Simulation summary

compound	space group	system	theory	remark	isotropic hyperfine interaction with the oxygen-17 nucleus [MHz]	oxygen-17 anisotropic hyperfine constant b, defined by A∥ = a + 2b [MHz]	¹⁷O quadrupole coupling constant [MHz]	atomic spin population (Voronoi partitioning) [electrons]
alpha-quartz SiO2	P3221	Hf on Si's site next to a vacancy of O, charge -1, spin 1/2, about C1 symmetry, nucleus: O with 2 Si at 1.61 to 1.62 Å, 3.5 Å from the atom with the most spin	PBEsol on HSE06 geometries	a lower, rearranged state exists	-27.0	-0.87	-5.09	0.040